Computed values

Q: What does r2SCAN+rVV10 give for Ba3SiSe5 (Pnma)?
A: The Si–Se nearest-neighbor distance is 2.24 Å and the Ba–Se nearest-neighbor distance is 3.16 Å.

Q: What does r2SCAN+rVV10 give for BaAu2InBi (I-4m2)?
A: The closest Au–Au contact distance is 2.71 Å, the Au–Bi nearest-neighbor distance is 2.90 Å, the Au–In nearest-neighbor distance is 2.90 Å and the Ba–Au nearest-neighbor distance is 3.62 Å.